DFT results

| formula | space group | theory | result |
|---|---|---|---|
| tetragonal TiRhIrIn | I-4m2 | DFT-r2SCAN | unscreened Drude plasma frequency ħω_p 4.63 eV; lowest unscreened intraband plasma energy over electric-field directions 1.90 eV; lowest-energy plasmon 13.03 eV; opaque-surface solar absorptance α<sub>sol</sub> 43 %; visible light transmittance of a 10 nm film 16 %; spectral width of the hyperbolic regime 1.02 eV |
| tetragonal Li<sub>2</sub>CaPuF<sub>8</sub> | I-4 | r2SCAN+U | magnetic moment on the plutonium atom 3.57 μ_B |